DD-PBE0 run on interstitial H in amorphous In2O3 (in cells of 150 atoms), simulation cell of 150 atoms, sample ID 5, Fermi level at the conduction band bottom, energies vs. ½H2 (remark: a learned potential made the glass; not checked against measurements) finished: formation energy at the most stable site (charge +1) = -1.30 eV, formation energy at the most stable site (charge -1, counting only the hydride at -1) = 1.31 eV, formation energy at the most stable site (charge -1, as a hydroxyl beside two trapped electrons) = 0.95 eV